{"formula": "trigonal La3In2Ga", "sg": "No. 164", "case": "(10-10) surface plane, film thickness 9.4 Å", "xc": "DFT (PBEsol)", "surface energy [J m-2]": 0.96}
{"formula": "hexagonal ordered Ba0.5Ca0.5Ni2Ge", "sg": "No. 187", "case": "(11-20) surface plane, film thickness 8.1 Å", "xc": "r2SCAN+rVV10", "remark": "doubtful: it includes the strain energy of another functional's geometry", "surface energy [J m-2]": 1.37}
{"formula": "hexagonal Hf5MoN6", "sg": "No. 189", "case": "(10-10) surface plane, film thickness 13.8 Å", "xc": "DFT (r2SCAN)", "surface energy [J m-2]": 2.64}
{"formula": "rhombohedral La2Pd6B", "sg": "No. 166", "case": "(0001) surface plane, film thickness 10.3 Å", "xc": "hybrid DFT (HSE06)", "remark": "doubtful: it includes the strain energy of another functional's geometry", "surface energy [J m-2]": 0.90}
{"formula": "monoclinic K2TeBr4I2", "sg": "No. 12", "case": "(001) surface plane, film thickness 12.9 Å", "xc": "r2SCAN+SOC", "remark": "doubtful: it includes the strain energy of another functional's geometry", "surface energy [J m-2]": 0.06}
{"formula": "trigonal Mg2In7", "sg": "No. 162", "case": "(0001) surface plane, film thickness 21.9 Å", "xc": "r2SCAN+SOC", "surface energy [J m-2]": 0.55}
{"formula": "CsMnInCl6", "sg": "P312", "case": "(11-20) surface, 9.8 Å film", "xc": "vdW-DF2", "remark": "doubtful: it includes the strain energy of another functional's geometry", "surface energy [J m-2]": 0.22}
{"formula": "Au2Ag3Cu2", "sg": "Cmmm", "case": "(100) surface, 10.2 Å film", "xc": "hybrid DFT (HSE06)", "remark": "doubtful: it includes the strain energy of another functional's geometry", "surface energy [J m-2]": 0.97}
{"formula": "orthorhombic SnO2", "sg": "No. 62", "case": "(001) surface plane, film thickness 16.9 Å", "xc": "DFT (r2SCAN)", "surface energy [J m-2]": 0.90}
{"formula": "monoclinic LaTeO4F", "sg": "No. 12", "case": "(010) surface plane, film thickness 7.6 Å", "xc": "r2SCAN+D3(BJ)-ATM", "surface energy [J m-2]": 0.44}
{"formula": "triclinic LaO2", "sg": "No. 2", "case": "(100) surface plane, film thickness 8.8 Å", "xc": "rMS-RPBEl", "remark": "doubtful: it includes the strain energy of another functional's geometry", "surface energy [J m-2]": 0.39}
{"formula": "monoclinic La2ZnSi", "sg": "No. 11", "case": "(010) surface plane, film thickness 10.3 Å", "xc": "hybrid DFT (HSE06)", "remark": "doubtful: it includes the strain energy of another functional's geometry", "surface energy [J m-2]": 1.01}